At the DFT (r2SCAN) level, Zr41Si11N48 in the amorphous state (without spin, neighbours within 0.45 Å of the summed covalent radii) (remark: a learned potential made the glass) shows a mean N-Si distance of 1.75 Å, a mean Si-Si distance of 2.48 Å, a mean N-Zr distance of 2.23 Å, a mean Si-Zr distance of 2.91 Å and a mean Zr-Zr distance of 3.46 Å.